DFT results

Compound; Symmetry; Theory; Remark; Result
triclinic TiP3N6; No. 1; r2SCAN+rVV10; -; "max. atomic moment 0.75 Bohr magnetons; magnetisation μ0M 0.11 T; magnetic energy difference ΔE = E_other − EFM (lowest-energy other order) 2 meV per magnetic atom"
orthorhombic MnCuTeO5F; No. 33; r2SCAN+U; -; "max. atomic moment 3.29 Bohr magnetons; magnetisation μ0M 0.00 T; magnetic energy difference ΔE = E_other − EFM (lowest-energy other order) -18 meV per magnetic atom"
tetragonal Mn2TmSi2C; No. 123; r2SCAN; 4f moments left out; "max. atomic moment 2.14 Bohr magnetons; magnetisation μ0M 0.00 T; absolute spin polarisation at the Fermi level 0.00 %; magnetic energy difference ΔE = E_other − EFM (lowest-energy other order) -89 meV per magnetic atom"
triclinic MoRuPdO6; No. 1; r2SCAN; -; "max. atomic moment 0.97 Bohr magnetons; magnetisation μ0M 0.00 T; absolute spin polarisation at the Fermi level 6 %"
cubic Al5Ni8Mn3; No. 221; r2SCAN; -; "max. atomic moment 3.63 Bohr magnetons; magnetisation μ0M 0.86 T; absolute spin polarisation at the Fermi level 45 %; magnetic energy difference ΔE = E_other − EFM (lowest-energy other order) 59 meV per magnetic atom"
tetragonal Mo2SiO7; No. 127; r2SCAN+rVV10; -; "max. atomic moment 0.51 Bohr magnetons; magnetisation μ0M 0.20 T; absolute spin polarisation at the Fermi level 97 %; magnetic energy difference ΔE = E_other − EFM (lowest-energy other order) 5 meV per magnetic atom"
triclinic NbLaS4; No. 2; r2SCAN+rVV10; the magnetic order is undecided; "max. atomic moment 0.12 Bohr magnetons; magnetisation μ0M 0.01 T; absolute spin polarisation at the Fermi level 30 %"
Ag2CoGe2Te5; Pmma; r2SCAN+rVV10; -; "max. atomic moment 0.45 Bohr magnetons; magnetisation μ0M 0.00 T; absolute spin polarisation at the Fermi level 0.00 %; magnetic energy difference ΔE = E_other − EFM (lowest-energy other order) -6 meV per magnetic atom"
rhombohedral TaCuSr2O6; No. 148; r2SCAN+U; -; "max. atomic moment 1.03 Bohr magnetons; magnetisation μ0M 0.00 T; magnetic energy difference ΔE = E_other − EFM (lowest-energy other order) -84 meV per magnetic atom"
rhombohedral Sc2Ni2Te5; No. 166; r2SCAN+rVV10; -; "max. atomic moment 0.50 Bohr magnetons; magnetisation μ0M 0.00 T; absolute spin polarisation at the Fermi level 0.00 %; magnetic energy difference ΔE = E_other − EFM (lowest-energy other order) -7 meV per magnetic atom"
trigonal Co2MnW; No. 156; r2SCAN; -; "max. atomic moment 3.69 Bohr magnetons; magnetisation μ0M 0.00 T; absolute spin polarisation at the Fermi level 0.00 %; magnetic energy difference ΔE = E_other − EFM (lowest-energy other order) -6 meV per magnetic atom"
trigonal Ir2Fe; No. 164; r2SCAN; the magnetic order is undecided; "max. atomic moment 3.06 Bohr magnetons; magnetisation μ0M 0.00 T; absolute spin polarisation at the Fermi level 0.00 %; magnetic energy difference ΔE = E_other − EFM (lowest-energy other order) -1 meV per magnetic atom"